Computed values

Ba2CdO3 [I4/mmm], on the lattice of Sr2CdO3 by vdW-DF-C09 (remark: doubtful) → harmonic mean of the directional hole effective masses 1.494 m_0
Zn2Si2P3Sb [C2] by DFT (PBEsol) → harmonic mean of the directional hole effective masses 0.210 m_0, arithmetic mean of the Voigt and Reuss shear moduli 47.36 GPa, modulus of elasticity (Hill average) 118.8 GPa, νH 0.255, longitudinal acoustic velocity (polycrystalline average) 5.958 km s⁻¹
F6 Na3 Sb1 [R3] by r2SCAN meta-GGA (remark: doubtful) → harmonic mean of the directional hole effective masses 5.129 m_0
ordered Ba₀.₅Sr₀.₅GeSe₂ [P2/m] by GLLB-SC (remark: doubtful) → harmonic mean of the directional hole effective masses 0.605 m_0
NaAg2AlF6 [Fm-3m], at 6 GPa by DFT (PBEsol) (remark: doubtful: two programs disagree under PBEsol) → harmonic mean of the directional hole effective masses 3.038 m_0
Hf1 Pb1 Pd1 [F-43m] by GLLB-SC (remark: doubtful: the gap is so narrow that the bands may be inverted) → harmonic mean of the directional hole effective masses 0.400 m_0
ordered Ga₀.₂₅Al₀.₇₅P [P-43m] by GLLB-SC → harmonic mean of the directional hole effective masses 0.355 m_0
Br3 In2 Na1 [Immm] by DFT (PBEsol) → harmonic mean of the directional hole effective masses 0.514 m_0